Simulation summary

According to HSE06+D3, HgWI₆ (P1̄) (remark: the magnetic order is undecided) has a largest atomic moment of 0.94 μB and a magnetisation of 0.00 T.
According to DFT (r2SCAN), BaCaS2 (P-3m1) has a volume of 27.9 Å³ per atom.